SOGGA gives fluorite ceric oxide (+1.5% strain applied along the [001] axis) an E$_{strain}$ of 2.584 meV/atom and a uniaxial stress σ (positive in tension) of 4.574 GPa. DFT (PBEsol) predicts that monoclinic Cu$_2$CaSnSe$_3$S in Cm (remark: doubtful) has a hole eff. mass (directional harmonic avg.) of 0.659 m₀. WC gives tetragonal CuHf$_2$As$_3$ (copper hafnium arsenide) in P$\bar{4}$m2 (with the lattice vectors of CuHf$_2$Sb$_3$) a calculated electronic band gap of 0.0 eV. r2SCAN meta-GGA predicts that Al5As3Sb2 in Imm2 (on the lattice of Ga5As3Sb2) has a mean nearest-neighbour (NN) spacing of 2.490 angstrom and an Al-site bond length averaged over the 4 nearest neighbours of 2.538 angstrom. r2SCAN meta-GGA gives monoclinic Ga$_3$SbS$_3$ in Cm a mean atomic volume of 25 Å³/atom. DFT (PBEsol) predicts that rhombohedral HfSnPtSe$_6$ (hafnium tin platinum selenide) in R3 (under an applied pressure of 3 GPa) has a calculated E$_g$ (direct) of 0.867 eV. MACE-MPA-0 (machine-learned potential) predicts that tetragonal Ta-Rh-Ni compound TaRhNi$_2$ in I4/mmm has a ΔH$_f$ of -0.4 eV/atom. r2SCAN meta-GGA predicts that monoclinic Zr$_6$C$_3$N$_2$ in C2/m has a ΔH$_f$ of -1.4 eV/atom.